## hcp Ag in P63/mmc, (0001) surface, 12.0 Å film
PBE results
mean distance to the nearest neighbour: 2.928 Å
distance between the film's outermost nuclei: 9.574 Å
shortest distance between two atoms: 2.926 Å